A C atom (in C4H10Al; bonded to 3 H and C; one of 2 alike) of reacted AlEt3 (split into C4H10Al (on O) and C2H5 (on Si)) on a-SiO2 with CH3 bonded to surface Si at 4.1 groups/nm² (θ = 0.69 nm⁻²) was studied in HSE06 ΔSCF on r2SCAN+rVV10 geometries (remark: not checked against measurements; one small patch, and a learned potential made the glass; other products may be lower), where its core-level C 1s binding-energy shift (relative to C bonded to 3 H and C in gaseous AlEt3) equals -0.13 eV.
A C atom (in C10H14IrO4; bonded to O and 2 C; C-O 1.28 Å, C-C 1.40 to 1.50 Å; one of 2 alike) of the adsorbed product of the step O-H* + Ir(acac)3 → O-Ir(acac)2* + Hacac on hydroxylated α-Al2O3(0001), with 15.3 bridging OH per nm² (coverage 0.73 per nm²) was studied in r2SCAN ΔSCF on r2SCAN+rVV10 geometries (remark: not checked against measurements; the product may have lower forms; less sure, as electrons probably drifted into a level that the hole pulls down), where its core-level C 1s binding-energy shift (relative to C bonded to O and 2 C in gaseous Ir(acac)3) equals -0.70 eV and its final-state (screening) part of the C 1s shift (relative to C bonded to O and 2 C in gaseous Ir(acac)3) equals -0.74 eV.